First-principles data

BaLa₂S₄ (space group Fd3̄m) / PBEsol / highest zone-center phonon frequency of the computed cell 281.2 cm^-1 / Poisson's ratio (Hill) 0.420
Sc2ZrGaC (space group P4/mmm) / LDA / cell volume per atom 16.9 Å³ per atom
ordered Hf₀.₅Ti₀.₂₅Zr₀.₂₅N (space group P2/m) / r2SCAN / near-Fermi-level density of states (DOS, window half-width ≈ 0.2 eV) 0.359 states/eV per atom
ordered Cd₀.₂₅Hg₀.₇₅S₀.₂₅Te₀.₇₅ (space group R3m) / LDA / C44 10.69 GPa / Poisson's ratio (Hill) 0.377 / longitudinal sound velocity vl (polycrystalline) 2.989 km s⁻¹ / shear sound speed (polycrystalline) 1.327 km s⁻¹ / Debye temperature from elastic wave velocities 141.4 K
Cd₂SnO₄ (cadmium orthostannate) (space group Pbam) / r2SCAN / lowest optical-branch frequency at the BZ center (negative for an imaginary mode) 76.91 cm^-1 / mean κ_lat (T = 300 K) 6.991 W/(m K) / κl,avg (300 K, no isotope scattering) 7.067 W/(m K)
PtTeSe (space group P3m1) / PBEsol (remark: doubtful: it relaxed to a cell whose proportions differ from the given one's by over 8%) / in-plane ρλ product 19.43 10⁻¹⁶ Ω m² / ρ0 × λ (∥ c) 21.64 10⁻¹⁶ Ω m²
CaRhP (space group P6₃/mmc) / rev-vdW-DF2 / cell volume per atom 19.3 Å³ per atom
YNiSi (space group P6̄m2) / AM05 / near-Fermi-level density of states (DOS, window half-width ≈ 0.2 eV) 0.743 states/eV per atom / average band velocity magnitude at EF 4.128 10⁵ m/s
Pd3Pt3Ag2 (space group C2/m) / PET-MAD-S 1.6 (machine-learned potential) / formation energy -0.04 eV/atom
CrCo₂GaC (space group P4/mmm) / LDA / computed electronic band gap 0.00 eV
SrRuO₃ (SRO) (space group I4/mcm), -2% [001] uniaxial strain / PBEsol (remark: doubtful; without LO-TO splitting) / highest Γ-point phonon frequency 724 cm^-1
Sc₃Pd₂Mg (space group P4/mmm), using the Sc₃Pd₂Zn cell parameters / PBEsol / ρ(300 K) 27.3 μΩ-cm
NaS (sodium disulfide) (space group Cmce) / PBEsol / ρ 2.090 g/cc / average nearest-neighbor distance 2.467 angstrom / lattice parameter a 7.662 angstrom / b 7.810 angstrom / unit-cell edge length c 5.847 angstrom / mean first-shell distance ⟨R⟩ for the S site 2.150 angstrom [experimental value: NaS (α, Na2O2 type, P-62m): density 2.01 g/cm³]
ordered KLiMg₀.₅Zn₀.₅Te₂ (space group Cm) / r2SCAN / static dielectric constant κ 8.6
In₄AuSb₅ (space group Imm2) / MACE-MPA-0 (machine-learned potential) / cell volume per atom 34.7 Å³ per atom
YCuAg (space group C2/m) / r²SCAN+rVV10 / cell volume per atom 19.3 Å³ per atom